First-principles data

orthorhombic Co3Pd2Ni3 in Pmmm was studied in DFT (PBEsol), where its density of states within about 0.4 eV of the Fermi energy equals 1.267 states/eV per atom, its spin polarisation near the Fermi level equals -71.19 % and its maximum local spin moment equals 1.817 μB.
orthorhombic FeCo10Ni in Pmm2 was studied in DFT (PBEsol), where its net magnetic moment μ equals 1.6 μB/atom.